Computed values

## Co2GeS2Se(001) surface (No. 4), 5.5 Å slab
GGA-PBE results
E_vac − E_F: 4.87 eV

## NiAs2(001) surface (No. 15), 5.2 Å slab
GGA-PBE results
E_vac − E_F: 4.87 eV

## VWSi4(010) surface (No. 65), 11.7 Å slab
r²SCAN results
E_vac − E_F: 4.44 eV

## Al2Cd, (100)-oriented film, slab thickness ca. 9 Å, Miller indices {110} referred to the underlying cubic lattice
GGA-PBE results
E_vac − E_F: 3.91 eV

## Ru2NiSi6 (Immm), (100) surface, 3.9 Å film
GGA-PBEsol results
E_vac − E_F: 4.79 eV

## HfTi5N6 (C2/m), (100) surface, 4.5 Å film
LDA results
E_vac − E_F: 3.64 eV

## SrPd2As2(100) surface (No. 139), 4.4 Å slab
GGA-PBE results
E_vac − E_F: 3.87 eV

## HfSnSe4, nanosheet
HSEsol results
remark: doubtful: the step to a band edge, which was taken from another method's bands, may not hold here
E_vac − E_F: 6.25 eV

## Ta2Nb2Mo2C3 (C2/m), (001) surface, 20.9 Å film
GGA-PBEsol results
E_vac − E_F: 4.52 eV

## TiGeSi(100) surface (No. 43), 7.3 Å slab
MS2 results
E_vac − E_F: 3.98 eV

## GeTe (P63/mmc), (10-10) surface, 14.7 Å film
PW91 results
E_vac − E_F: 4.27 eV
measured: GeTe (R3m): work function = 4.8 eV (2e+20 carriers per cm³, p-type, from Al-Al2O3-GeTe junction, tunnelling)

## Ni2GeSi(010) surface (No. 11), 6.8 Å slab
GGA-PBEsol results
E_vac − E_F: 4.71 eV

## PdAs2, (001)-oriented film, thickness: approx. 9 Å
r²SCAN results
E_vac − E_F: 4.98 eV

## YNi2Si2(100) surface (No. 139), 6.0 Å slab
GGA-PBE results
E_vac − E_F: 4.19 eV

## CrPtTe2 (P-3m1), (11-20) surface, 4.2 Å film
LDA results
E_vac − E_F: 4.65 eV

## TaWGe2Si2(010) surface (No. 38), 4.6 Å slab
GGA-PBE results
E_vac − E_F: 4.47 eV

## BiBr3, Ti on the Bi site in a sheet, 12.5% Ti substitution
GGA-PBE results
E_vac − E_F: 5.01 eV

## TiFeB2(100) surface (No. 31), 4.5 Å slab
GGA-PBE results
remark: not the ground state
E_vac − E_F: 4.13 eV

## WMoSi4(110) surface (No. 12), 11.8 Å slab
AM05 results
E_vac − E_F: 4.88 eV

## TiCo2Hg(110) surface (No. 225), 8.6 Å slab
LDA results
E_vac − E_F: 4.84 eV

## B1 TaC(110) surface, 7.8 Å slab
r²SCAN results
E_vac − E_F: 3.91 eV
measured: TaC (Fm-3m): work function = 3.93 eV (298 K)

## WMoN2(110) surface (No. 107), 4.0 Å slab
GGA-PBE results
E_vac − E_F: 3.62 eV

## Rh, (111) film, about 11 Å thick, with Ir for the outermost Rh
GGA-PBE results
E_vac − E_F: 5.53 eV

## Au (Fm-3m), (001) surface, 8.3 Å film
r²SCAN results
E_vac − E_F: 5.05 eV
measured: work function = 5.47 eV (fcc, single crystal, (001) face)